DFT results

[PET-OMat-S+D3(BJ) (machine-learned potential)] LiTaI6 [C2/m]: heat of formation = -0.92 eV/atom
[HSE06] PtIr2Ge4 [R-3m, No. 166]: heat of formation = -0.39 eV/atom
[SevenNet-0 (machine-learned potential)] TiCu3Al2 [P63/mmc, No. 194]: heat of formation = -0.28 eV/atom
[HSE06] SrSbS4 [P-1, No. 2] (remark: doubtful: it includes the strain energy of another functional's geometry): heat of formation = -0.77 eV/atom
[SevenNet-0 (machine-learned potential)] CsMnC3N3 [Fm-3m]: heat of formation = -0.23 eV/atom
[r2SCAN] Co4Ga [I4/m, No. 87] (remark: doubtful): heat of formation = -0.06 eV/atom
[rMS-RPBEl] Sc3Pd2Ga4 [P-6, No. 174]: heat of formation = -0.84 eV/atom
[r2SCAN] BaZrPbO5 [C2/c]: heat of formation = -2.56 eV/atom
[PBEsol] AgCoF4 [Cmmm, No. 65]: heat of formation = -1.47 eV/atom
[r2SCAN] FeMn6Pd [Pmm2, No. 25] (remark: doubtful: it includes the strain energy of another functional's geometry): heat of formation = 0.43 eV/atom
[HSE06] KAlTe2 [C2/c]: heat of formation = -0.92 eV/atom
[WC] Bi3SbTe3 [P21/m, No. 11] (remark: doubtful: it includes the strain energy of another functional's geometry): heat of formation = -0.06 eV/atom
[MS2] Mn5Rh [P4/mmm, No. 123] (remark: doubtful: it includes the strain energy of another functional's geometry): heat of formation = 0.27 eV/atom
[PBEsol] Fe4Pt4Ni [I4/mmm, No. 139]: heat of formation = -0.11 eV/atom
[LDA] AuGa [P21/m, No. 11] (remark: doubtful: it includes the strain energy of another functional's geometry): heat of formation = -0.19 eV/atom
[LDA] BaYSe2F [P4/mmm, No. 123]: heat of formation = -2.64 eV/atom